With r²SCAN, we obtain for an extra Ca atom in amorphous Ta3N5 (Fermi level at mid-gap) (remark: not checked against measurements; a learned potential made the glass) a charge state with the lowest formation energy of 2 e.
With RPBE//r2SCAN+rVV10, we obtain for the reaction Si-H* + Al(acac)3 → Si-Al(acac)2* + Hacac (ligand exchange on a hydrogen-ended surface) on Si(100)-(2×1), with one H on each dimer atom (1.18 nm² cell) (remark: not checked against measurements; crowded by its periodic images; includes a rearrangement after desorption) a largest energy rise from any state to any later state along the reaction coordinate, including product desorption of 3.30 eV.
With r²SCAN, we obtain for a Zn atom (bonded to 4 O; 2.72 Å from the defect) at an O vacancy holding two H (charge +2; as one H on metal and a hydroxyl; the missing O was bonded to 4 Zn; nearest metals Zn at 1.9 Å, Zn at 2.0 Å, Zn at 2.2 Å, Zn at 2.4 Å and Zn at 2.7 Å) in a-In-Zn-O (cation ratio In:Zn = 1:5) (remark: not checked against measurements; a learned potential made the glass; without the cell's charged background, about 0.2 eV higher per unit of positive charge; with the core hole its sign may differ) an initial-state Zn 1s core-level shift (CLS) from the mean Zn binding energy in the defect-free film of -0.20 eV and a ΔEB(Zn 1s, initial state) with respect to the same site in the defect-free cell of 0.05 eV.
Calculations on a single S adatom on bare tetragonal W2N(001), of the β-Mo2N type with transition-state theory on RPBE with rev-vdW-DF2's prefactor (remark: the same calculation in r2SCAN+rVV10 missed its lab check on barriers; the surface is metastable, as it has a lower form) yield a hop frequency per pathway in the second easiest direction at 25 °C of 1.4e-12 s⁻¹, a hop frequency per pathway in the second easiest direction at 100 °C of 1.1e-07 s⁻¹, a hop frequency per pathway in the second easiest direction at 250 °C of 0.041 s⁻¹ and a hop frequency per pathway in the second easiest direction at 400 °C of 51 s⁻¹.
Calculations on an O atom (neighbours Zn at 2.01 Å (which has 4 O), Zn at 2.09 Å (5 O), In at 2.16 Å (6 O), In at 2.30 Å (6 O)) in amorphous In-Ga-Zn oxide (In:Ga:Zn = 2:1:3) (defect-free, quenched sample 1, 1 eV broadening, energy scale calibrated to ZnO's measured peak) with r2SCAN with half a core hole (remark: not checked against measurements; a learned potential made the glass) yield a maximum cross-section σ_max of the 1st of 2 O K-edge absorption peaks of 1.56 Mb and an O K-edge XAS peak cross-section (peak 2 of 2) of 0.93 Mb.
With LAK on r2SCAN geometries, we obtain for an O atom (bonded to 2 In, 1 Ga and 1 Zn; 2.73 Å from the defect) at an O vacancy holding two H (charge +2; as one H on metal and a hydroxyl; the missing O was bonded to 2 In and 2 Zn; nearest metals In at 2.1 Å, In at 2.1 Å, Zn at 2.2 Å, Zn at 2.5 Å and Ga at 3.4 Å) in amorphous InGaZnO4 (cooled at 3 K/ps) (remark: such values missed their lab check; a learned potential made the glass) a ¹⁷O quadrupolar coupling constant C_Q of -2.79 MHz.
With r2SCAN on HSE06 geometries, we obtain for the S_N-Cd_Ga complex in GaN (charge +1, spin 1/2, about C1 symmetry, nucleus: Ga with 4 N at 1.93 to 1.95 Å, 1.95 Å from the atom with the most spin, the higher in isotropic coupling's size of 2 such) (remark: the isotropic part lacks core polarization; in a test radical the isotropic part was over 25% off the all-electron value) a ⁶⁹Ga isotropic hyperfine coupling of -62.5 MHz and an anisotropic part (A∥ − a_iso)/2 of the ⁶⁹Ga hyperfine interaction of 1.84 MHz.
Calculations on an H atom (neighbours Ga at 1.57 Å (which has 3 O), Zn at 1.93 Å (4 O); nearest O at 2.43 and 2.63 Å) at an O vacancy with one H 3.4 Å away (charge 0; as H on metal; the missing O was bonded to 1 Ga and 3 Zn; the metals nearest to the vacant site are Zn at 1.7 Å, Ga at 1.8 Å, Zn at 2.0 Å, In at 3.2 Å and Ga at 3.5 Å) in non-crystalline In–Ga–Zn oxide with [In]:[Ga]:[Zn] = 3:2:1 with r²SCAN (remark: a learned potential made the glass; this form is never the stable one in HSE06) yield a Ns↑ − Ns↓ in the atom's PAW sphere of 0.001 electrons.
With r²SCAN, we obtain for a Ga atom (bonded to 5 O; 2.99 Å from the defect) at an O vacancy (charge +2; the missing O was bonded to 1 In and 2 Ga; nearest metals Ga at 1.7 Å, Ga at 2.0 Å, In at 2.5 Å, Ga at 3.0 Å and Ga at 3.0 Å) in a-In-Ga-O (cation ratio In:Ga = 1:2) (remark: such values missed their lab check; a learned potential made the glass) a ⁷¹Ga C_Q of 8.5 MHz and an EFG asymmetry parameter η of 0.48.
Calculations on the H_i-Ta_Hf complex in monoclinic HfO2 (#14) (charge 0, atom: Ta with 1 H at 1.73 Å and 7 O at 1.97 to 2.29 Å, part of the defect) with r²SCAN yield a Ta Bader charge q (ground state) of 2.76 e.
Calculations on the Vac_Hf-Si_Hf complex in hafnon (HfSiO4) (charge 0, spin 1, about C1 symmetry, nucleus: Hf with 8 O at 1.98 to 2.38 Å, 3.98 Å from the atom with the most spin) with r2SCAN on HSE06 geometries (remark: the isotropic part lacks core polarization) yield a ¹⁷⁷Hf isotropic hyperfine parameter a_iso of -6.25 MHz and an axial part (A∥ − A_iso)/2 of the ¹⁷⁷Hf hyperfine tensor of -0.26 MHz.
Calculations on the reaction Cu* + Br* + TMEDA(g) → Cu vacancy + CuBr(TMEDA)(g) (TMEDA = tetramethylethylenediamine) at a top Cu atom (originally bonded to 3 Br) on CuBr(110) (1.78 nm² cell) with r2SCAN+rVV10 (remark: not checked against measurements; the whole slab distorted, so it may not be the real surface) yield a ΔE_rxn per atom removed (overall reaction) of 0.56 eV.
Calculations on the removal of one surface atom as Zr(g) on ZrN (100) surface, bare before adsorption, with 2.4 × 10¹⁴ O atoms/cm² adsorbed (simulation cell with a 0.84 nm² cross-section parallel to the surface) with RPBE//r2SCAN+rVV10 (remark: not checked against measurements; a rebuilt layer, which a real surface needn't reach; an upper bound) yield a minimum removal energy over the sites sampled, any ligands coming from the surface of 7.84 eV.
Calculations on an H interstitial near the interface of pseudomorphic In0.5Ga0.5P with GaAs(001) (5.3 Å into In0.5Ga0.5P from interface 1, bonded to 1 P in charge state +1 and to 1 Ga in charge state -1) with HSE06 (remark: one site in one model; a metastable level; its depth differs with its charge; this method missed its lab check; includes rebonding) yield a vertical trap level above EV of GaAs, charge state 0 → -1 of 1.47 eV, a relaxation energy after the vertical transition from charge 0 to -1 of 0.98 eV and a ΔQ (0/-1) of 7.6 amu^½ Å.
With rev-vdW-DF2, we obtain for Al/β-Si3N4(0001) (single adatom, clean surface) (remark: the same calculation in r2SCAN+rVV10 missed its lab check on metal adatoms; it lies within the top layers, so is no ordinary adatom; the surface is metastable, as it has a lower form) an Eb of the adatom relative to the free atom (negative = bound) of -4.490 eV.
Calculations on the one-electron reduction of aqueous [TiF(H2O)5]³⁺ to [TiF(H2O)5]²⁺ with ωB97M-V/SMD//B3LYP-D4 with 12 explicit outer waters (remark: the method's mean absolute error on like measurements is 0.19 V) yield an E⁰ vs. standard hydrogen electrode of 0.95 V.